Calculated properties

According to GGA-PBE, LiBe3B2 (P6/mmm) has a volume per atom of 8 Å^3/atom.
At the r²SCAN level, CIr7Os2 (P-6m2, no. 187) shows a volume per atom of 13 Å^3/atom.